Computed values

TASK gives O_i near the a-Al2O3/bixbyite In2O3(001) interface (2.7 Å from interface 2 inside amorphous Al2O3, coordinated by 1 Al + 1 In + 1 O in the +2 charge state and by 2 Al + 2 In in the -2 state) (remark: one site in one model; shallow levels aren't counted; includes a wider rearrangement of the stack; the defect moves or rebonds away from this site; its depth differs with its charge) a ground-state defect charge q for ε_F at the valence-band maximum of In2O3 (bixbyite) of 2 e and a stable charge state with the Fermi level at the conduction band minimum of bixbyite In2O3 of -2 e.